Calculated properties

Task: estimate the PET-OMat-S (machine-learned potential) result for the Mn-Pd compound Mn7Pd in #229.
Answer: min. optical phonon freq. at Γ (imag. as negative) -77.30 cm^-1